Calculations on the recoil ejection of O from the surface of (100) surface of TiN, initially bare, where 11.2 N per nm² are each replaced by 2 O (PKA: O with 2 O–Ti bonds to the surface, depth from topmost atom: 0.08 Å, direction: outward normal, cell: 0.71 nm², temperature: 0 K) with r2SCAN yield a mean length of its O-Ti bonds to the surface (before the kick) of 1.83 Å, a Bader charge of the kicked O (before the kick) of -1.11 e and a mean Bader charge of the Ti bonded to it (before the kick) of 2.13 e.